First-principles data

We ran RPBE//rev-vdW-DF2 on IrB (Cmcm, no. 63) (remark: not checked against measurements) and found that its free energy of formation at 200 °C from harmonic phonons is -0.252 eV per atom, its free energy of formation at 300 °C from harmonic phonons is -0.254 eV per atom and its free energy of formation at 400 °C from harmonic phonons is -0.257 eV per atom.
We ran r²SCAN on an O atom (bonded to 2 In and 1 Ga; 3.01 Å from the defect) at an O vacancy (charge 0; the missing O was bonded to 2 In and 1 Ga; nearest metals Ga at 1.6 Å, In at 1.8 Å, In at 2.4 Å, Ga at 3.4 Å and In at 3.6 Å) in amorphous InGaZnO4 with a low mass density of 4.75 g cm⁻³ (remark: not checked against measurements; a learned potential made the glass; with the core hole its sign may differ) and found that its initial-state chemical shift of the O 1s binding energy from its mean in the defect-free film is 0.28 eV and its change in the atom's initial-state O 1s binding energy on introducing the defect is 0.30 eV.
When a surface W atom (bonded to 10 W, and to O of the adsorbate; level with the adsorbate-free surface's top heavy atom) beside the adsorbed product of the step MoO2Cl2 → MoO2Cl* + Cl* on adsorbate-free W (110) facet (at a coverage of 0.88/nm²) is calculated with PBEsol ΔSCF on r2SCAN+rVV10 geometries (remark: its lab check passed, but had no case like this; the product may have lower forms), the binding energy of the W 4f7/2 photoemission line (zero at the Fermi level, calibrated using one measured line) is 31.22 eV and the W 4f7/2 binding energy shift relative to the substrate peak is -0.17 eV.
When the transition state for N diffusion into Ru(0001) (the most weakly bound atom of an adsorbed layer of 10.5 N atoms/nm² (6 per cell), with the others left on the surface, between its most stable site up to 2.15 Å deep and that 2.15 to 4.3 Å deep) is calculated with rev-vdW-DF2, the greatest distance moved by a host atom under the combined influence of the cell's N atoms is 0.40 angstrom and the lattice distortion energy of the host per cell, induced by all N atoms together is 2.67 eV.
We ran HISS on the B_Si–V_C pair in 4H-SiC (at the hexagonal C site and the quasi-cubic Si site, total magnetic moment 0 μB (charge +1) and 1 μB (charge 0), metastable state of charge +1) (remark: this method missed its lab check) and found that its ε(0/+1) − E_v is 2.43 eV and its E_c − ε(0/+1) is 1.25 eV.
We ran r2SCAN ΔSCF on r2SCAN+rVV10 geometries on an O atom (in C2H3O2; bonded to C, and to Zn of the surface; one of 2 alike) of reacted acetic acid (split into C2H3O2 (on Zn) and H (on O)) on hydroxylated wurtzite ZnO(0001), with 5.6 bridging OH per nm² (coverage 0.92 per nm²) (remark: the slab has an unscreened polarization field; other products may be lower) and found that its relaxation contribution to the O 1s chemical shift with respect to the substrate peak is 1.25 eV.
We ran RPBE//r2SCAN+rVV10 on the removal of one surface atom as H2O(g) on SiO2(0001) (α-quartz, 9.7 geminal silanols per nm² as prepared) after adsorption of HF to a coverage of 0.7 per nm² (cell area 1.44 nm²) (remark: not checked against measurements; an upper bound) and found that its removal energy at the easiest site found, with any ligands taken from the surface is 0.34 eV.
When the band of the bend of NH bonded to three Al (2 modes per cell) at the reacting site after the step N2H4(g) → N2H3* + H* (at two bonded surface atoms (bare Al and bare N)) on clean AlN(10-10) (1.2 nm² cell) is calculated with GGA-PBEsol (remark: not checked against measurements; the product may have lower forms; rough, from few k-points), the IR intensity per cell summed over both in-plane directions is 480 km/mol.
When the gas-phase dissociative ionization e⁻ + BH3(OMe2) → BH3⁺ + Me2O + 2 e⁻ is calculated with CCSD(T)//ωB97X-D3(BJ) (remark: not checked against measurements), the thermodynamic energy threshold E_thr at 0 K is 12.78 eV.
We ran r²SCAN on an In atom (neighbours O at 2.06, 2.10, 2.10, 2.11 and 2.45 Å; nearest metal Ga at 3.01 Å; 2.39 Å from the defect) at an O vacancy (charge +2; the missing O was bonded to 3 In and 1 Ga; nearest metals In at 2.2 Å, In at 2.3 Å, In at 2.4 Å, Ga at 2.4 Å and In at 3.1 Å) in amorphous phase of In-Ga-Zn-O with 4:1:1 cation stoichiometry (remark: such values missed their lab check, which had only other elements; a learned potential made the glass) and found that its ¹¹⁵In C_Q is 226 MHz and its asymmetry parameter η of the electric field gradient tensor is 0.48.
We ran harmonic transition-state theory on rev-vdW-DF2 on the reaction NiCp2* + H* → Ni(Cp)* + CpH* on Ni/Si-terminated NiSi(111) (remark: this method missed its lab check on barriers; the surface itself rearranges; the saddle is only one stage's, and another may be higher; DFT didn't follow the whole path) and found that its log10(k_f/s⁻¹) at 200 °C, per site at unit coverages is -4.6, its log10(k_f/s⁻¹) at 300 °C, per site at unit coverages is -1.6, its log10(k_f/s⁻¹) at 400 °C, per site at unit coverages is 0.6 and its log10 of the reverse rate constant in s⁻¹ at 300 °C, per site at unit coverages is -19.9.
We ran r2SCAN with HSE06 band edges on Br on C's site in C (Fd-3m) and found that its ZPL position for hole capture by a center of charge 0 is 3.04 eV, its reorganisation energy λ for hole capture by a centre of charge 0 is 0.66 eV, its average phonon energy ⟨ħω⟩ for hole trapping at a defect of charge 0 is 72 meV, its HR factor S, lower limit (h⁺ capture, charge state 0) is 9.2, its classical barrier height E_b for nonradiative h⁺ capture at q = 0 is 2.16 eV and its PL band width W(300 K) for hole capture by the 0 state is 0.54 eV.
We ran r2SCAN+rVV10 on one H2O molecule in amorphous SiOCN with 11 at.% H (Si40O40N18C10H14 model) (most favorable site in one cell, center to nearest glass atom 1.99 Å before insertion, shortest contact after insertion 1.83 Å for H–N, no thermal motion) (remark: the glass is a bond-switching model; for the intact gas, which may also react with the glass) and found that its overall charge on the molecule by Bader partitioning is -0.01 e, its maximum bond length in the molecule is 0.990 angstrom, its greatest distance moved by any atom of the glass is 0.32 angstrom and its distortion energy of the glass matrix is 0.08 eV.
We ran r2SCAN+rVV10 on wurtzite Ga0.75Sc0.25N with Lu on 8.33% of the cation sites (stress-free, one quasi-random Ga32Sc12Lu4N48 cell, single domain) and found that its clamped-ion contribution to the piezoelectric constant e33 is -0.84 C/m², its internal-strain contribution to the piezoelectric constant e33 is 2.74 C/m² and its frozen-ion elastic constant C33 is 359 GPa.
When the removal of one surface atom as MoF6(g) on F adsorbed on clean Mo(110), coverage 7.2 nm⁻² (cell area 0.84 nm²) is calculated with RPBE//r2SCAN+rVV10 (remark: not checked against measurements; an upper bound), the removal energy at the easiest site found, with any ligands taken from the surface is 6.30 eV.
We ran r2SCAN+rVV10 on one Rh atom on free-standing monolayer 1H-MoS2 with two S vacancies, one in each face and as close as they can be, at 2% biaxial tension (at the transition state for passing through) and found that its d_⊥ from the sheet mid-plane is 0.00 angstrom, its Bader partial charge of rhodium is -0.61 e, its Rh magnetic moment (Hirshfeld) is 0.06 μ_B, its net magnetic moment (spin) is 1 μ_B, its minimum Rh–Mo distance is 2.29 angstrom and its energy required to deform the sheet is 2.86 eV.
When the gas-phase dissociation WOBr2 → WBr2 + O is calculated with ωB97M-V//ωB97X-D3(BJ) (remark: not checked against measurements; a ground state's spin is unsure), the BDE at 0 K is 7.57 eV.
We ran one-shot HSE06 on r2SCAN+rVV10 orbitals and geometries on an unsupported 8-cation-layer HfO2 (-101) slab cleaved from the monoclinic P21/c phase (each face losing 1 O per 35 Å² and gaining 2 F for every O lost) (remark: not checked against measurements) and found that its E_surf (mean of both faces, relative to the crystal and free HF and H2O at 0 K) is 0.19 J m⁻², its total energy referenced to the monoclinic (P21/c) bulk crystal and isolated HF and H2O at T = 0 K is 52.5 meV per cation, its formation energy of the F-substituted slab from the clean slab and HF with loss of H2O, per O replaced by 2 F (negative if favourable) is -2.768 eV and its Δ(E_vac − E_VBM) relative to the bare film (bulk VBM, mean of the two faces) is 1.68 eV.
We ran HSE06 on r2SCAN+rVV10 geometries on a 4-layer stack of H-MoTe2 in AbA BcB CbC BcB stacking (site order: bottom to top, uppercase = anion) (remark: not checked against measurements) and found that its E_VBM(Γ) − E_vac (top side) is -5.143 eV, its VBM weight on layer 1 from the bottom is 5 %, its VBM weight on layer 2 from the bottom is 35 %, its VBM weight on layer 3 from the bottom is 47 %, its VBM weight on layer 4 from the bottom is 12 % and its CBM at 0.60 of Γ→K vs. vacuum (top surface) is -3.822 eV.
When InGaZnO4 (R3m) with Ti on 6.25% of the Zn sites (7.7×10²⁰ cm⁻³) (crystal with Ga and Zn in separate layers, periodic array of neutral dopants, at the undoped r2SCAN lattice, no spin-orbit coupling) is calculated with r²SCAN (remark: not checked against measurements), the penetration of the Fermi level into the conduction band of the impurity-free host with as many electrons in a uniform positive background is 1.423 eV.
When Er on Sn's site in rutile SnO2 (P42/mnm) (charge -1, no free-carrier scattering, 1e20 defects/cm³, averaged over directions) is calculated with r2SCAN + T-matrix and Boltzmann transport (remark: this method missed its lab check on dopants that give free carriers; the defect's scattering is probably a little low), the 200 K lattice thermal conductivity is 52.8 W m-1 K-1, the 400 K lattice thermal conductivity is 26.6 W m-1 K-1 and the 600 K lattice thermal conductivity is 17.9 W m-1 K-1.
When substitutional As on an In site near the Al2O3/InAs(001) interface with In-terminated InAs (6.8 Å into the InAs from interface 1, the upper cation-terminated (001) face of InAs against Al2O3, at a site bonded to 4 As) is calculated with HSE (remark: one site in one model; shallow levels aren't counted), the thermodynamically stable charge state for all Fermi levels in the InAs gap is 2 e.
When the aqueous cleavage of the Si-O bond of Si(OSi(OH)3)(OH)2-OSi(OH)3 (a cluster model of SiO2) by acid hydrolysis with H3O⁺ (with 3 extra explicit water molecules and 1 M etchant, via an associative route) is calculated with PBE0-D3(BJ)/SMD//B3LYP-D4 (remark: this method missed its lab check; probably too high, as the hydronium must stay beside the bond), the ΔG of the reactant complex vs. separated reactants (25 °C) is 12.5 kJ mol⁻¹, the Gibbs free energy of the first transition state (Si-O bond formation) relative to the separated reactants at 25 °C is 76.3 kJ mol⁻¹, the ΔG of the adduct intermediate with respect to the separate reactants at 25 °C is 70.6 kJ mol⁻¹, the ΔG(separated reactants → TS2) for Si–O bond cleavage with 2 transfers of H at 25 °C is 80.7 kJ mol⁻¹ and the free energy of the product complex with respect to the isolated reactants at 25 °C is 40.5 kJ mol⁻¹.
We ran r²SCAN on Cu diffusing by the vacancy mechanism in TiRu (Pm-3m, no. 221) (substitutional on the Ti site, paired with V_Ti) and found that its copper Bader net charge in the minimum-energy state is -0.12 e, its Cu magnetic moment in the lowest-energy configuration is 0.0 μ_B, its defect-induced volume change upon relaxation, lowest-energy state is -9.4 Å^3, its nearest copper-ruthenium separation in the lowest-energy state is 2.69 angstrom and its nearest copper-titanium separation in the lowest-energy state is 2.95 angstrom.
We ran binary-encounter-Bethe (BEB) theory on Hartree-Fock orbitals with an ωB97M-V threshold on gaseous HfCl2(NH2) (name: amidodichlorohafnium) (remark: not checked against measurements; Hartree-Fock's electronic state may differ from DFT's) and found that its 8 eV total electron ionisation (EI) cross-section is 0.112 Å², its 10 eV total electron ionisation (EI) cross-section is 0.437 Å², its 12 eV total electron ionisation (EI) cross-section is 0.756 Å², its 15 eV total electron ionisation (EI) cross-section is 2.28 Å², its 20 eV total electron ionisation (EI) cross-section is 5.44 Å² and its 30 eV total electron ionisation (EI) cross-section is 9.37 Å².
We ran PBE0-D3(BJ)//ωB97X-D3(BJ) on gaseous CuCp(OH2) (name: aqua(cyclopentadienyl)copper) (remark: not checked against measurements) and found that its ionisation energy (vertical) is 6.87 eV, its AIE (cation rearranges) is 6.68 eV, its EA (vertical) is 0.31 eV, its AEA to a weakly bound anionic complex of fragments is 0.39 eV and its anion vertical detachment energy (anion consists of loosely bound fragments) is 1.61 eV.
When the 12-cation-layer unsupported (110) slab of anatase TiO2 (space group I41/amd) (each surface carrying 1 added H2O per 25 Å²) is calculated with one-shot HSE06 on r2SCAN+rVV10 orbitals and geometries (remark: not checked against measurements; sensitive to the arrangement of H), the Δ(E_vac − E_VBM) relative to the bare film (bulk VBM, mean of the two faces) is 0.57 eV.
When a Ga atom (neighbours O at 1.82, 1.84, 1.85 and 1.90 Å; nearest metal Ga at 3.11 Å) in amorphous phase of In-Ga-Zn-O with 2:3:1 cation stoichiometry (sample 1, generated by quenching, no defect introduced) is calculated with r2SCAN ΔSCF (remark: not checked against measurements; a learned potential made the glass), the Ga 2p chemical shift in binding energy, referenced to the average of all Ga sites in the defect-free film is -0.15 eV.
We ran rev-vdW-DF2 on an ordered monolayer of the phosphonic acid C4H11O3P (R-PO(OH)2 → RPO3H* + ½ H2, R = butyl) on bare Cu(100) (remark: this kind of calculation missed its lab check; at one density or more, a proton has passed between the heads, so the equation gives their average form) and found that its surface coverage that minimizes the energy per molecule (out of 3.94, 4.51 and 5.26) is 4.51 molecules/nm².
We ran LAK on Tl2Pt3 (P63/mmc, no. 194) (crystal structure from r2SCAN) and found that its average Fermi velocity is 5.90 ×10⁵ m/s.
We ran B2GP-PLYP-D3(BJ)//ωB97X-D3(BJ) on gaseous SeOF (name: fluorooxoselenium) (remark: not checked against measurements) and found that its ionisation energy (vertical) is 9.86 eV, its adiabatic ionization energy is 9.78 eV, its EA (vertical) is 1.45 eV and its anion VDE is 1.94 eV.
We ran PBEsol on rescaled r2SCAN geometries on the F_i defect in Al3Ru2 (I4/mmm, no. 139) (in 1 bar HF + 1 bar H2, provided no compound precipitates) (remark: not checked against measurements) and found that its common logarithm of the equilibrium F-to-host atom ratio in solid solution at 100 °C is -38.5, its common logarithm of the equilibrium F-to-host atom ratio in solid solution at 400 °C is -23.1 and its common logarithm of the equilibrium F-to-host atom ratio in solid solution at 800 °C is -15.9.